Computed values

Formula; Symmetry; Method; Result
Dy₂O₂Te; I4/mmm; r²SCAN + SOC; "undoped Seebeck coefficient (a, 900 K) 479 μV/K; undoped Seebeck coefficient (c, 900 K) 892 μV/K"
MnRhTeO₆; P3̄1c; r²SCAN+U; "nearest neighbours (Te–O) 1.94 Å; nearest neighbours (Rh–O) 1.99 Å; nearest neighbours (Mn–O) 2.16 Å"